Task: estimate the DFT-PBEsol result for MgZn2S2Te in P3m1.
Answer: enthalpy of formation -0.8 eV atom⁻¹

Q: What does DFT-HSE06 give for Hf2NiSn3 in R-3m?
A: The enthalpy of formation is -0.1 eV atom⁻¹.

Task: estimate the DFT-r2SCAN result for ordered In0.125Ga0.375Al0.5As in R3m.
Answer: enthalpy of formation -0.5 eV atom⁻¹

Task: estimate the DFT-PBEsol result for MoCo2 in Cmcm.
Answer: enthalpy of formation 0.0 eV atom⁻¹

Task: estimate the DFT (LDA) result for KAlO2 in Pna21 (remark: doubtful: it includes the strain energy of another functional's geometry).
Answer: enthalpy of formation -2.9 eV atom⁻¹
Experimentally, KAlO2 (Pbca) has a formation enthalpy of -1141 kJ/mol (298 K).

Task: estimate the PBEsol+D3(BJ) result for BaSe3 in Aea2.
Answer: enthalpy of formation -1.1 eV atom⁻¹

Task: estimate the DFT-PBEsol result for KCuTe in P63/mmc.
Answer: enthalpy of formation -0.6 eV atom⁻¹

Task: estimate the DFT-PBEsol result for ordered In0.6Ga0.2Al0.2Sb in R3m.
Answer: enthalpy of formation -0.1 eV atom⁻¹

Q: What does DFT-HSE06 give for SrMg2P2O8 in P-3?
A: The enthalpy of formation is -2.9 eV atom⁻¹.

Task: estimate the DFT-HSE06 result for GaAsO3 in R3m.
Answer: enthalpy of formation -1.5 eV atom⁻¹

Q: What does DFT-PBEsol give for Zr2TaRu6Zn3 in Cmmm?
A: The enthalpy of formation is -0.3 eV atom⁻¹.

Q: What does PET-OMat-S (machine-learned potential) give for Be2CdPbSe4 in I-4?
A: The enthalpy of formation is -0.6 eV atom⁻¹.

Q: What does DFT-HSE06 give for Be2AgGaSe4 in I-42m?
A: The enthalpy of formation is -0.7 eV atom⁻¹.

Q: What does DFT-PBEsol give for Zn6Se5S in P31m?
A: The enthalpy of formation is -0.7 eV atom⁻¹.

Task: estimate the DFT-PBEsol result for Rh3PtGa2 in P2/m.
Answer: enthalpy of formation -0.5 eV atom⁻¹

Task: estimate the DFT-r2SCAN result for SrMgTl2Cl6 in R-3.
Answer: enthalpy of formation -2.0 eV atom⁻¹

Task: estimate the PET-MAD-S 1.6 (machine-learned potential) result for Fr2MgTe2 in Ibam.
Answer: enthalpy of formation -1.2 eV atom⁻¹

Q: What does AM05 give for BeAg2TiSe4 in I-4?
A: The enthalpy of formation is -0.5 eV atom⁻¹.

Task: estimate the PET-MAD-S 1.6 (machine-learned potential) result for La2PdCuZn4 in Amm2.
Answer: enthalpy of formation -0.5 eV atom⁻¹

Task: estimate the SOGGA result for ordered Mg0.75Cd0.25O in P4/nmm.
Answer: enthalpy of formation -2.2 eV atom⁻¹

Q: What does DFT (LDA) give for Mg3Hg3Se4Te2 in P3m1 (remark: doubtful: it includes the strain energy of another functional's geometry)?
A: The enthalpy of formation is -0.6 eV atom⁻¹.

Q: What does SevenNet-0 (machine-learned potential) give for NiGe2 in Fm-3m?
A: The enthalpy of formation is -0.2 eV atom⁻¹.

Task: estimate the DFT-PBEsol result for BaZn2Ge2 in I4/mmm.
Answer: enthalpy of formation -0.4 eV atom⁻¹

Q: What does DFT-PBEsol give for ScSnIO6 in P312?
A: The enthalpy of formation is -1.5 eV atom⁻¹.